* ZnP2O6 (C2/c), (001) surface, 7.1 Å film: PBE valence band maximum below the vacuum level 6.87 eV
* BiSbSeTe2 (C2/m), nanosheet, 1 monolayer: HSE06@PBE valence band maximum below the vacuum level 5.26 eV
* Bi3SbS2Te4 (Cm), nanosheet, 2L: rVV10 (remark: doubtful) valence band maximum below the vacuum level 4.99 eV
* SiS2 (P21/c), sheet, 2 layers: HSE06@PBE valence band maximum below the vacuum level 7.17 eV
* Sb3GaSe2S2Te2, nanosheet: PBEsol (remark: doubtful) valence band maximum below the vacuum level 4.88 eV
* MgSiP2 (Pna21), (010) face, film thickness 8.1 Å: HSE06@PBE valence band maximum below the vacuum level 6.09 eV
* gamma-AlH3, (010) face, film thickness 7.3 Å: HSE06+D3(BJ) (remark: doubtful: the cells may differ in a second way, such as a distortion that only some of them made, so their differences needn't come from the stated change) valence band maximum below the vacuum level 7.85 eV
* zircon-type HfSiO4, (110) face, film thickness 11.6 Å: PW91 valence band maximum below the vacuum level 7.97 eV